DFT results

According to r²SCAN+rVV10, Au₂SrS₂ in I4₁/amd has a magnetic moment of 0.00 Bohr magnetons per atom.
According to HSEsol, CaCu2TeBr2 in P21/c has a magnetic moment of 0.00 Bohr magnetons per atom.